Simulation summary

SrHF in P4₂/mmc by r²SCAN → calculated band gap E_g 4.0 eV